First-principles data

PdAsS (Pnma)
functional: r2SCAN, from the optical spectrum
intraband plasma frequency: 3.50 eV

MnP-type PdGe (Pnma)
functional: r2SCAN, from the optical spectrum
intraband plasma frequency: 5.16 eV